Compound; System; Theory; Remark; Mean Born dynamical charge of Cd [e]; Mean Born dynamical charge of Hf [e]; Mean Born dynamical charge of O [e]
HfO₂:Cd (9.38 cat%) in the monoclinic P21/c phase with compensating V_O on 4.69% of sites; σ = 0, single SQS configuration, Hf₂₉Cd₃O₆₁; r2SCAN+rVV10; -; 2.45; 5.07; -2.53
Cd-doped tetragonal (P42/nmc) HfO₂ with Cd on 6.25% of cation sites and compensating vacancies on 3.12% of O sites; σ = 0, single SQS configuration, Hf₃₀Cd₂O₆₂; r2SCAN+rVV10; the tetragonal cell is distorted, and is tetragonal only on average; 2.58; 5.18; -2.59